{"formula": "Sc17Mo3TcO35F", "sg": "P1", "xc": "r²SCAN", "remark": "the magnetic order is undecided", "largest site-resolved magnetic moment [μB]": 1.69, "saturation magnetic polarisation Js [T]": 0.00, "energetic preference for ferromagnetism over the lowest-lying alternative ordering [meV per magnetic atom]": -1}
{"formula": "PrNi4Ru", "sg": "Cmmm", "xc": "r²SCAN", "remark": "4f moments left out", "largest site-resolved magnetic moment [μB]": 1.12, "saturation magnetic polarisation Js [T]": 0.42, "magnitude of the spin polarisation of the Fermi-level density of states [%]": 40, "energetic preference for ferromagnetism over the lowest-lying alternative ordering [meV per magnetic atom]": 26}
{"formula": "FeNi3Pd2", "sg": "C2/m", "xc": "r²SCAN", "largest site-resolved magnetic moment [μB]": 3.31, "saturation magnetic polarisation Js [T]": 0.94, "magnitude of the spin polarisation of the Fermi-level density of states [%]": 66, "energetic preference for ferromagnetism over the lowest-lying alternative ordering [meV per magnetic atom]": 29}
{"formula": "Ce2Ta2C3", "sg": "R-3m", "xc": "r²SCAN", "largest site-resolved magnetic moment [μB]": 0.62, "saturation magnetic polarisation Js [T]": 0.00, "magnitude of the spin polarisation of the Fermi-level density of states [%]": 0.00, "energetic preference for ferromagnetism over the lowest-lying alternative ordering [meV per magnetic atom]": -11}
{"formula": "MnFe3Si4", "sg": "R3", "xc": "r²SCAN", "largest site-resolved magnetic moment [μB]": 2.23, "saturation magnetic polarisation Js [T]": 0.68, "magnitude of the spin polarisation of the Fermi-level density of states [%]": 80, "energetic preference for ferromagnetism over the lowest-lying alternative ordering [meV per magnetic atom]": 12}
{"formula": "ZrNi4As2", "sg": "P42/mnm", "xc": "r²SCAN", "remark": "the magnetic order is undecided", "largest site-resolved magnetic moment [μB]": 0.13, "saturation magnetic polarisation Js [T]": 0.07, "magnitude of the spin polarisation of the Fermi-level density of states [%]": 9, "energetic preference for ferromagnetism over the lowest-lying alternative ordering [meV per magnetic atom]": 1}
{"formula": "V2W13MoSnAs", "sg": "I4mm", "xc": "r²SCAN", "remark": "the magnetic order is undecided", "largest site-resolved magnetic moment [μB]": 0.46, "saturation magnetic polarisation Js [T]": 0.00, "magnitude of the spin polarisation of the Fermi-level density of states [%]": 0.00, "energetic preference for ferromagnetism over the lowest-lying alternative ordering [meV per magnetic atom]": -0.3}
{"formula": "Ba4Cu3O7", "sg": "I-43m", "xc": "r2SCAN+U", "largest site-resolved magnetic moment [μB]": 0.51, "saturation magnetic polarisation Js [T]": 0.00, "energetic preference for ferromagnetism over the lowest-lying alternative ordering [meV per magnetic atom]": -126}
{"formula": "Sc2Ti3Si4", "sg": "P4_12_12", "xc": "r²SCAN", "remark": "the magnetic order is undecided", "largest site-resolved magnetic moment [μB]": 0.16, "saturation magnetic polarisation Js [T]": 0.03, "magnitude of the spin polarisation of the Fermi-level density of states [%]": 10, "energetic preference for ferromagnetism over the lowest-lying alternative ordering [meV per magnetic atom]": 1}
{"formula": "AcGe", "sg": "Cmcm", "xc": "r²SCAN", "largest site-resolved magnetic moment [μB]": 0.12, "saturation magnetic polarisation Js [T]": 0.00, "magnitude of the spin polarisation of the Fermi-level density of states [%]": 0.00, "energetic preference for ferromagnetism over the lowest-lying alternative ordering [meV per magnetic atom]": -14.5}
{"formula": "NiMnAl2O6", "sg": "P-1", "xc": "r2SCAN+U", "remark": "the magnetic order is undecided", "largest site-resolved magnetic moment [μB]": 2.54, "saturation magnetic polarisation Js [T]": 0.00, "energetic preference for ferromagnetism over the lowest-lying alternative ordering [meV per magnetic atom]": -48.6}
{"formula": "Fe5Ga3C", "sg": "P6_3/mcm", "xc": "r²SCAN", "largest site-resolved magnetic moment [μB]": 2.40, "saturation magnetic polarisation Js [T]": 0.00, "magnitude of the spin polarisation of the Fermi-level density of states [%]": 0.00, "energetic preference for ferromagnetism over the lowest-lying alternative ordering [meV per magnetic atom]": -40}
{"formula": "Hf3FeSi3", "sg": "Cmcm", "xc": "r²SCAN", "largest site-resolved magnetic moment [μB]": 2.14, "saturation magnetic polarisation Js [T]": 0.00, "magnitude of the spin polarisation of the Fermi-level density of states [%]": 0.00, "energetic preference for ferromagnetism over the lowest-lying alternative ordering [meV per magnetic atom]": -78}
{"formula": "MnPd6Bi", "sg": "R-3m", "xc": "r²SCAN", "remark": "the magnetic order is undecided", "largest site-resolved magnetic moment [μB]": 4.24, "saturation magnetic polarisation Js [T]": 0.44, "magnitude of the spin polarisation of the Fermi-level density of states [%]": 19, "energetic preference for ferromagnetism over the lowest-lying alternative ordering [meV per magnetic atom]": 4}
{"formula": "La2PaO3Te2", "sg": "P4/nmm", "xc": "r²SCAN", "remark": "the magnetic order is undecided", "largest site-resolved magnetic moment [μB]": 0.82, "saturation magnetic polarisation Js [T]": 0.07, "magnitude of the spin polarisation of the Fermi-level density of states [%]": 100}
{"formula": "Mn2FeN3", "sg": "C2/c", "xc": "r²SCAN", "largest site-resolved magnetic moment [μB]": 3.30, "saturation magnetic polarisation Js [T]": 0.00, "energetic preference for ferromagnetism over the lowest-lying alternative ordering [meV per magnetic atom]": -259}